interstitial O near the interface of SiO2 on Si(001) (model 2), 0.1 Å into the Si from interface 1, bonded to 2 Si at charge 0 | hybrid DFT (HSE06) (remark: one site in one model; shallow levels aren't counted) | stable charge across the gap of Si 0.00 e
hydroxylated wurtzite ZnO(10-10), with 3.0 terminal OH, 3.0 bridging OH and 3.0 H2O per nm², surface O atom (bonded to H and Zn, and to Al of the adsorbate; donating an H bond to O; 0.1 Å above the adsorbate-free surface's top heavy atom) beside the adsorbed product of the step O-H* + AlCl3 → O-AlCl2* + HCl, coverage 0.75 per nm² | HSE06 ΔSCF on r²SCAN+rVV10 geometries (remark: its lab check passed, but had no case like this; the product may have lower forms) | core-level O 1s binding energy (from the vacuum level of the adsorbate-free surface, calibrated to one measured line) 536.35 eV | core-level O 1s binding-energy shift (relative to the substrate's own line) 1.40 eV